Computed values

When tetragonal Na2BaGe4 (sodium barium germanide) (space group No. 121) is calculated with r²SCAN, the net magnetization is 0.00 Bohr magnetons per atom.
We ran PBE on Ba2HfSnO6 (space group Fm-3m) and found that its formation energy per atom is -2.77 eV/atom.
We ran HSE06 on AgBiS2 (space group Fd-3m) and found that its calculated lowest direct bandgap is 2.27 eV, its crystallographic density D_x is 7.05 g cm⁻³ and its decomposition energy (negative if stable) is 23 meV per atom. When AgBiS2 (matildite, P-3m1) is measured, the density is 6.9 g/cm³ (specific gravity of mineral).
We ran r2SCAN+U on KTi2F6 (space group P4/nmm) and found that its maximum atomic magnetic moment μ_max is 1.32 μ_B, its saturation magnetization is 0.26 T and its energy of the lowest non-ferromagnetic order relative to the ferromagnetic state is 5 meV per magnetic atom.
When rhombohedral Ca2ILa2N3 (space group No. 166) is calculated with HSE06, the formation energy per atom is -1.29 eV/atom.
We ran r2SCAN+rVV10 on monoclinic CrO5S (space group No. 15) and found that its formation energy per atom is -1.72 eV/atom.
We ran HSE06 on orthorhombic Li2Ag5F12 (lithium silver fluoride) (space group No. 48) and found that its bandgap calculated with the HSE06 hybrid functional is 2.17 eV.
When trigonal WS2 (tungsten disulphide) (space group No. 157) is calculated with PBE, the formation energy per atom is -0.63 eV/atom. In the lab, WS2 (hexagonal, P63/mmc) shows a formation enthalpy of -259.4 kJ/mol (298 K).
We ran r²SCAN on orthorhombic LiCo4Se4 (lithium cobalt selenide) (space group No. 25) and found that its crystallographic density D_x is 5.35 g cm⁻³, its decomposition energy (negative if stable) is 101 meV per atom, its cohesive energy of the solid is 3.77 eV/atom and its density of states at the Fermi level is 0.42 per eV per atom.
When hexagonal CsHgP (cesium mercury phosphide) (space group No. 194) is calculated with HSE06, the calculated band-gap energy is 0.00 eV.
We ran PBEsol+DMFT at 600 K with a fixed double counting, paramagnetic on rhombohedral Co5Pt intermetallic (space group No. 155) (double counting: fixed, kelvin: 600) and found that its energy gap from paramagnetic DMFT is 0.0 eV, its effective mass enhancement from dynamical mean-field theory is 2.2, its DMFT Sommerfeld coefficient C_el/T per formula unit is 99.3 mJ/(mol K²), its maximum persistent local magnetic moment along one axis in the paramagnetic state (DMFT) is 0.9 μ_B and its maximum instantaneous local moment along a single axis (DMFT) is 1.67 μ_B.
We ran r²SCAN on hexagonal Zr3Nb2Bi3 intermetallic (space group No. 193) and found that its volume is 22.6 A^3/atom.